Calculated properties

At the HSE level, an N dangling bond (backed by two Ga and one Al) with Se in place of the N near the interface of Al2O3 on Al0.25Ga0.75N(0001) (1.3 Å into the Al0.25Ga0.75N from interface 2, the N face, (000-1), of Al0.25Ga0.75N against Al2O3) (remark: one site in one model; shallow levels aren't counted) shows a stable charge state q for E_F anywhere in the Al0.25Ga0.75N band gap of 0.00 e.